With r²SCAN, we obtain for the (11$\bar{2}$0) facet of Nd(ClO$_4$)$_3$ (No. 176) (outermost layer O, subsurface 2 O, half a plane of Cl$_2$O$_2$, 2 O, Cl, 2 O and Cl) an out-of-plane displacement of outer oxygen atoms (positive away from the slab centre) of -0.06 Å. With r²SCAN, we obtain for the (010) facet of La$_3$Pt$_4$Ga$_2$ (No. 12) (outermost layer La$_3$Pt$_4$Ga$_2$, subsurface La$_3$Pt$_4$Ga$_2$) an out-of-plane displacement of outer gallium atoms (positive away from the slab centre) of 0.11 Å. Calculations on the (10$\bar{1}$1) facet of 211 MAX phase V$_2$AlC (outermost layer half a plane of C, subsurface Al) with r²SCAN yield an out-of-plane displacement of outer carbon atoms (positive away from the slab centre) of -0.15 Å. With r²SCAN, we obtain for the (100) surface of Ca4GeN4 (P21/c) (ending in Ca over N) an out-of-plane displacement of outer calcium atoms (positive away from the slab centre) of -0.02 Å. With r²SCAN, we obtain for the (01$\bar{1}$1) facet of La$_2$O$_2$Se (No. 164) (outermost layer O, subsurface La) an out-of-plane displacement of outer oxygen atoms (positive away from the slab centre) of -0.28 Å. Calculations on a (001) slab of NdPd2Si2 (I4/mmm, No. 139) (a half-occupied layer of Nd termination above Si) with r²SCAN yield an out-of-plane displacement of outer neodymium atoms (positive away from the slab centre) of -0.26 Å. Calculations on the (100) facet of Rb$_7$Au$_5$O$_2$ (No. 71) (outermost layer Rb$_7$Au$_5$O$_2$, subsurface Rb$_7$Au$_5$O$_2$) with r²SCAN yield an out-of-plane displacement of outer oxygen atoms (positive away from the slab centre) of 0.00 Å. With r²SCAN, we obtain for the (11$\bar{1}$) facet of Pd$_5$As (No. 12) (outermost layer half a plane of Pd, subsurface Pd) an out-of-plane displacement of outer palladium atoms (positive away from the slab centre) of -0.19 Å. Calculations on the (010) facet of BaAg$_2$SnSe$_4$ (No. 23) (outermost layer 2 Se, subsurface BaAg$_2$Sn) with r2SCAN+rVV10 yield an out-of-plane displacement of outer selenium atoms (positive away from the slab centre) of 0.10 Å. Calculations on the (100) facet of Sr$_2$ZnAsN (No. 11) (outermost layer SrN, subsurface Sr) with r²SCAN yield an out-of-plane displacement of outer strontium atoms (positive away from the slab centre) of -0.06 Å and an out-of-plane displacement of outer nitrogen atoms (positive away from the slab centre) of -0.06 Å. With r2SCAN+rVV10, we obtain for the (11-20) surface of Ba3GdInS6 (R-3c) (ending in 2 Ba over 2 S) an out-of-plane displacement of outer barium atoms (positive away from the slab centre) of -0.32 Å. With r²SCAN, we obtain for the (011) facet of Na$_3$SbO$_4$ (No. 13) (outermost layer O, subsurface 2 Na) an out-of-plane displacement of outer oxygen atoms (positive away from the slab centre) of -0.10 Å.